First-principles data

| Compound | Space group | System | Theory | Remark | Result |
|---|---|---|---|---|---|
| bare W(100) | - | one impact of a neutral 25 eV He atom, incident along the normal, on a line that passes 1.41 Å from W at the top and 1.74 Å from W at the top, slab at 0 K, depths below the host's highest atom, negative above it | r2SCAN molecular dynamics | one trajectory, not a mean | distance from the projectile to its nearest atom (at 0.4 fs) 3.52 Å; distance from the projectile to its nearest atom (at 2.3 fs) 2.93 Å; distance from the projectile to its nearest atom (at 4.1 fs) 2.38 Å; distance from the projectile to its nearest atom (at 6 fs) 1.90 Å; distance from the projectile to its nearest atom (at 8 fs) 1.55 Å; distance from the projectile to its nearest atom (at 10.1 fs) 1.47 Å |
| 2H-MoSe2 (P63/mmc) with V on 2% of the Mo sites (3.2×10²⁰ cm⁻³) | - | bulk layered crystal, periodic array of neutral dopants, at the undoped r2SCAN+rVV10 lattice, no spin-orbit coupling | LAK on r2SCAN+rVV10 geometries | the same calculation in HSE06 missed its lab check | calculated change in the band gap on doping (between the host-like band edges) -0.030 eV |
| α-quartz O2Si | - | complex of O-site N and Si-site B, charge 0, spin 1, about C1 symmetry, nucleus: O with 1 B at 1.42 Å and 1 Si at 1.60 Å, 2.43 Å from the atom with the most spin | r2SCAN on HSE06 geometries | the ground state is unsure; HSE06, which gave the structure, may spread the hole too far | quadrupole coupling eQVzz/h of ¹⁷O -5.80 MHz; net spin on the atom (in its Voronoi cell) 0.039 electrons |
| HfF4(100) | - | reaction Hf* + F* + SiCl4(g) → HfCl* + SiFCl3(g) at a top Hf atom (originally bonded to 6 F), 1.52 nm² cell | HSE06-D3(BJ)//r2SCAN+rVV10 | not checked against measurements | reaction energy of the ligand's uptake -0.29 eV |
| GaInO4Zn | R3m, #160 | Ga-site Y, charge-neutral defect, ordered configuration, averaged over crystal directions | r2SCAN + T-matrix and Boltzmann transport | this method missed its lab check; the real, disordered material conducts heat much less well | threshold defect concentration (lowering the lattice thermal conductivity at 300 K by 10%) 1e+20 cm⁻³ |
| β-N4Si3 | - | Pd in an interstitial position, at the chemical-potential limit giving the lowest formation energy, Δμ(Pd) = -0.28 eV (elemental reference) | r2SCAN with HSE06 band edges | a lower state may be missing; not checked against measurements | formation energy with Fermi level at valence band top (charge +2) 0.65 eV; formation energy with Fermi level at valence band top (charge +1) 1.33 eV; formation energy with Fermi level at valence band top (charge 0) 3.13 eV; formation energy with Fermi level at valence band top (charge -1) 8.35 eV; formation energy with Fermi level at valence band top (charge -2) 13.30 eV; formation energy with Fermi level in mid gap 3.13 eV |
| the reaction BH2OC(CF3)(CHC(CF3)(O))* → BHOC(CF3)(CHC(CF3)(O))* + H* on Ir(211) | - | - | rev-vdW-DF2 | the barrier may be far too high, as the path may not begin at the reactant's lowest pose | B-H distance in the transition state (breaking bond) 1.75 Å; magnitude of the transition state's imaginary frequency (rigid slab) 311 cm-1; net Bader charge on the adsorbate in the transition state -0.60 e; zero-point correction to the forward barrier -0.08 eV |
| gaseous [B(iBu)3]2 | - | - | PBE0-D3(BJ) | - | dipole moment 0.29 D; HOMO energy -7.81 eV; calculated HOMO-LUMO gap 7.40 eV; zero-point energy 1942.2 kJ/mol; standard entropy at 298 K 910 J/(mol K); harmonic wavenumber of the strongest infrared band 3113 cm-1 |
| the gas-phase dissociative ionization e⁻ + WFCl5 → WCl5⁺ + F + 2 e⁻ | - | - | PBE0-D3(BJ)//ωB97X-D3(BJ) | not checked against measurements | thermochemical threshold energy at 0 K 12.26 eV |
| gas-phase dissociative electron attachment e⁻ + Pt(acac) → Pt + acac⁻ | - | acac: acetylacetonato | ωB97M-V//ωB97X-D3(BJ) | not checked against measurements; a ground state's spin is unsure | thermochemical threshold energy at 0 K 0.09 eV |
| a single Mo adatom on Ta(110) with Ag in a quarter of its top layer | - | - | transition-state theory on PBEsol with r2SCAN+rVV10's prefactor | not checked against measurements; the added element's arrangement is assumed; the prefactor is assumed, and may be tenfold off | rate per path of exchange with a surface atom (25 °C) 5.5 s⁻¹; rate per path of exchange with a surface atom (100 °C) 1500 s⁻¹; rate per path of exchange with a surface atom (250 °C) 870000 s⁻¹; rate per path of exchange with a surface atom (400 °C) 3e+07 s⁻¹ |
| α-Al2O3 | - | Al-site Ir, total spin moment of 1 μB in the +1 charge state and 0 μB in the 0 charge state | DD-r2SCAN | such values missed their lab check | relaxation energy (charge +1, from the geometry of charge 0) 1.05 eV; Huang Rhys factor (charge +1, from the geometry of charge 0) 12; effective phonon energy (charge +1, along the +1/0 configuration coordinate) 83 meV; relaxation energy (charge 0, from the geometry of charge +1) 1.05 eV; Huang Rhys factor (charge 0, from the geometry of charge +1) 12; effective phonon energy (charge 0, along the +1/0 configuration coordinate) 82 meV |
| single W_Sc defect 4.8 Å beneath the Sc-terminated ScSi(010) surface | - | axes c < a < b | BEEF-vdW on rescaled rev-vdW-DF2 geometries | the same calculation in rev-vdW-DF2 missed its lab check on pure metals; run without spin, though it may be magnetic | substitution energy (W taken from solid W, Sc returned to solid Sc) 1.90 eV |
| amorphous In-Ga-Zn oxide (In:Ga:Zn = 2:1:1) | - | Zn atom (bonded to 4 O at 1.90 to 2.09 Å), defect-free, quenched sample 3 | r2SCAN with semicore states | such values missed their lab check; a learned potential made the glass | quadrupole coupling C_Q of ⁶⁷Zn 27.9 MHz |
| the reaction CNH2* → CNH* + H* on Mo(321) | - | - | optB88-vdW//rev-vdW-DF2 | not checked against measurements | reaction energy (each species adsorbed separately) -0.74 eV |
| aqueous equilibrium [CeF5]²⁻ + H2O ⇌ [CeF5(OH)]³⁻ + H⁺ | - | - | PBE0-D3(BJ)/SMD//B3LYP-D4 with no outer waters and a literature proton hydration energy | the same calculation in ωB97M-V/SMD missed its lab check; the method's mean absolute error on like measurements is 4.1 log units | pKa at 25 °C 22.3 |
| an isolated pair of neutral Be and Se atoms | - | lowest electronic state found, spin-unrestricted | scalar-relativistic r2SCAN | - | expectation value of S² (0.35 Å apart) 0.00; expectation value of S² (0.4 Å apart) 0.00; expectation value of S² (0.45 Å apart) 0.00; expectation value of S² (0.5 Å apart) 0.00; expectation value of S² (0.6 Å apart) 0.00; expectation value of S² (0.7 Å apart) 0.00 |
| Ti–N bond cleavage in Ti(OH)3-NHTi(OH)3 (a cluster model of an oxidized titanium nitride surface) by OH⁻ in aqueous solution | - | explicit solvation by 3 extra waters, 1 molar etchant, hydrolytic mechanism | ωB97M-V/C-PCM//B3LYP-D4 | this method missed its lab check; the metal has fewer neighbors than in many solids, so may react far more easily than its film; the metal may hold too few waters; ωB97M-V's barriers on metals are below measured ones; forms with a further bridge, which can be much lower, were left out | Gibbs energy barrier at 25 °C (largest rise from the reactants or any minimum reached first) 1.1 kJ/mol; log10 of the Eyring rate per bond in s⁻¹ (25 °C, 1 mol/L of etchant) 12.6 |
| CSi | P6_3mc, #186 | 4H phase, stretched in the [2-1-10] direction, transverse and shear stresses relaxed | RPBE | not checked against measurements | engineering tensile strain at the peak stress 27.5 % |
| two-layer SnS2 in antiparallel alignment with one layer translated half the way from AbC AcB to AbC BaC stacking | - | compressed along the stacking direction at 8 GPa, stacking written bottom first, anions in caps | DFT-LDA | not checked against measurements | energy (enthalpy) relative to AbC AcB stacking 96.27 meV per unit cell; interlayer spacing between the facing atomic planes 2.325 Å |
| thermal ALD of NbSi2 on Si-terminated NbSi2(10-12) from NbI5, then Si2Cl6, then H2 | - | doses: 10 Pa for 2 s then 100 Pa for 10 s then 100 Pa for 10 s, with 5 s purges | a mean-field microkinetic model on RPBE//rev-vdW-DF2 (worse than guessing on published processes) | this model missed its lab check; saturation is unsure, as dense layers rebuild the surface; etching; that may be false, as this functional puts deposition too far uphill; the amount may depend on the film's assumed reach | net Nb growth per cycle (400 °C) -5.0 atoms/nm²; net Si growth per cycle (400 °C) -10 atoms/nm² |
| dissociation of adsorbed CH3NH2 into adsorbed CH3NH and H on Ru(0001) | - | - | harmonic transition-state theory on optB88-vdW//rev-vdW-DF2 | the same calculation in rev-vdW-DF2 missed its lab check on barriers | log10 of the forward rate constant in s⁻¹ (200 °C) 1.3; log10 of the forward rate constant in s⁻¹ (300 °C) 3.3; log10 of the forward rate constant in s⁻¹ (400 °C) 4.8; log10 of the backward rate constant in s⁻¹ (300 °C, per site at unit coverages) 1.4; log10 of the reaction probability per collision from the gas (300 °C) -1.8 |
| surface step CHCHCHC(CH)CHC* + O* → CCHCHC(CH)CHC* + OH* on the (111) face of rhodium | - | - | RPBE//rev-vdW-DF2 | not checked against measurements | reaction energy (each species adsorbed separately) 0.20 eV |
| parallel bilayer of HfS2 on GaS with its upper layer shifted 7/12 of the cell's long diagonal from AbbA AbC stacking | - | sites lettered from the bottom, anions in capitals, strained to a common lattice, AbbA BcA is at 1/3 | r2SCAN+rVV10 | not checked against measurements | energy relative to AbbA BcA stacking 15.92 meV per unit cell; interlayer spacing between the facing atomic planes 3.205 Å; electrostatic potential step (vacuum above minus below) 1.5 mV |
| the gas-phase reaction CH3C(CH2)OH → CH3C(CH2)O + H | - | - | a collision-limit estimate on ωB97M-V//PBE0-D3(BJ) with Lindemann falloff | not checked against measurements | log10 of an upper bound on the rate constant in s⁻¹ (300 °C, in 100 Pa of N2) -15.0 |
| AlMe2Cl adsorbed on hydroxylated wurtzite ZnO(0001), with 5.6 bridging OH per nm² | - | molecularly adsorbed at 0.92 per nm² | RPA@PBEsol//r2SCAN+rVV10 | not checked against measurements; the slab has an unscreened polarization field; counts from the monomer, though the vapour can be largely dimers; at best metastable, as a reacted form is lower in r2SCAN+rVV10; a bond of the surface opens | adsorption energy (negative if bound) -2.86 eV |
| Al4Ca | I4/mmm, #139 | Al antisite on the Ca site | RPBE + dilute-defect thermodynamics | not checked against measurements | effective formation energy at low temperature (stoichiometric crystal) 0.80 eV |
| AlN(0001) with 75% of the surface Al atoms bearing NH2 and 25% bearing NH3 | - | reaction N-H* + HfCp(OMe)3 → N-Hf(OMe)3* + CpH (HfCp(OMe)3 = (cyclopentadienyl)trimethoxohafnium), 1.00 nm² periodic slab model | HSE06-D3(BJ)//r2SCAN+rVV10 | r2SCAN+rVV10 missed its lab check on barriers; a lower path may exist; the polar slab has an unscreened field | activation barrier (from the adsorbed state) 1.88 eV; transition-state energy (relative to the separated reactants) 1.08 eV |
| gaseous SnHMe3 | - | name: hydridotrimethyltin | binary-encounter-Bethe (BEB) theory on Hartree-Fock orbitals with an ωB97M-V threshold | not checked against measurements | total electron-impact ionization cross section at 70 eV 13.6 Å²; total electron-impact ionization cross section at 100 eV 12.9 Å²; total electron-impact ionization cross section at 200 eV 9.87 Å²; total electron-impact ionization cross section at 500 eV 5.61 Å²; total electron-impact ionization cross section at 1000 eV 3.35 Å² |
| hydroxylated (-111) surface of monoclinic ZrO2, with 4.5 bridging OH groups per nm² | - | reaction O-H* + HfCl4 → O-HfCl3* + HCl at a full inhibitor layer of bis(dimethylamino)dimethylsilane (bound by SiMe2(NMe2)2 + H* → SiC4H12N* + C2H7N; 2.3 per nm²), 1.33 nm² slab cell, gas phase at 10 Pa | transition-state theory on HSE06-D3(BJ)//r2SCAN+rVV10 | not checked against measurements; a higher saddle may lie on the way; from a constrained structure, not a true saddle; the reference layer relaxed to a lower form; the true top may be higher; with estimated vibrations | Arrhenius activation energy of the reaction from the adsorbed state (250 °C) 2.59 eV; log10 of the rate constant of the reaction from the adsorbed state in s⁻¹ (250 °C) -12.7; log10 of the reaction probability per collision (250 °C) -25.6 |
| freestanding (111)-oriented film of cubic HfO2 (P-43m, 5 cation layers thick) | - | 4 H2O adsorbed on each surface per 44 Å² cell | r2SCAN+rVV10 | not checked against measurements; the film left that phase as it relaxed, and what it became depends on the search | excess energy per surface area (mean of both faces, relative to the crystal and free H2O at 0 K) -0.369 J/m²; energy relative to the bulk monoclinic (P21/c) phase and free H2O at 0 K 49.9 meV per cation |
| amorphous In-Ga-Zn oxide (In:Ga:Zn = 1:1:4) | - | O atom (bonded to 3 In and 1 Zn at 1.92 to 2.21 Å), defect-free, quenched sample 2 | LAK on r2SCAN geometries | such values missed their lab check; a learned potential made the glass | quadrupole coupling C_Q of ¹⁷O 2.31 MHz |